DFT results

When Pt at the Ge position (Pt_Ge) in rutile GeO2 (P42/mnm) (charge +1, spin 1/2, about D2h symmetry, nucleus: Ge with 6 O at 1.85 to 1.92 Å, 3.48 Å from the atom with the most spin, mean of 4 alike) is calculated with DD-PBE0 on HSE06 geometries, the quadrupole coupling eQVzz/h of ⁷³Ge is 15.8 MHz and the net spin on the atom (in its Voronoi cell) is -0.002 electrons.